compound, symmetry, theory, energy of mixing from Ag2HgSnS2Se2 and Ag2CdSnS2Se2 in the P1 structure [meV/atom]
Sn3HgCd2Ag6S6Se6, "P1, No. 1", HSE, -0.756